Computed values

Q: What does HSE06 on r²SCAN geometries give for an O atom (bonded to 4 In; 2.88 Å from the defect) at an O vacancy (charge 0; the missing O was bonded to 4 In; nearest metals In at 1.7 Å, In at 2.2 Å, In at 2.3 Å, In at 2.6 Å and In at 3.8 Å) in glassy In₂O₃ (remark: such values missed their lab check; a learned potential made the glass; it may ionize in a larger cell; includes a lasting rearrangement of the glass)?
A: The ¹⁷O NMR quadrupolar coupling parameter C_Q is 2.16 MHz.

Task: estimate the r²SCAN on r²SCAN+rVV10 geometries result for an O atom (in a molecule with no bond to the surface; bonded to H and Si; accepting an H bond from O, donating an H bond to O) of intact adsorbed SiMe3(OH) on OH-terminated amorphous SiO₂ (4.1 OH nm⁻²) (coverage 0.69 per nm²) (remark: one small patch, and a learned potential made the glass; the surface is metastable, as it has a lower form).
Answer: net Bader charge of the oxygen atom in the ground state -1.51 e, Bader atomic charge q(O) in the core-hole final state, hole charge counted -0.89 e and Bader electrons gained by the adsorbate upon core-hole creation (overestimates the charge transfer) 0.11

Task: estimate the PBEsol on HSE06 geometries result for C on N's site next to a vacancy of B in BN [F-43m] (charge 0, spin 1, about C3v symmetry, nucleus: B with 3 N at 1.55 to 1.59 Å and 1 C at 1.56 Å, 3.04 Å from the atom with the most spin, mean of 3 alike).
Answer: ¹¹B Fermi contact term A_iso 1.11 MHz, dipolar hyperfine coupling T of ¹¹B (A∥ = a_iso + 2T) 0.53 MHz, ¹¹B quadrupolar coupling constant C_Q -1.13 MHz and net spin within the atom's Voronoi cell 0.005 electrons

Task: estimate the DFT-HSE06 result for a niobium–calcium defect pair (NbHf–CaHf) in m-hafnium(IV) oxide (charge 0, spin 1/2, about C1 symmetry, nucleus: Hf with 7 O at 2.04 to 2.22 Å, 2.21 Å from the atom with the most spin) (remark: this charge is never the stable one; the isotropic part lacks core polarization).
Answer: ¹⁷⁷Hf HFC principal value A_ii (lowest in magnitude) -14.1 MHz, intermediate-magnitude principal value of the ¹⁷⁷Hf hyperfine tensor -15.0 MHz and ¹⁷⁷Hf A-tensor eigenvalue of largest magnitude -16.6 MHz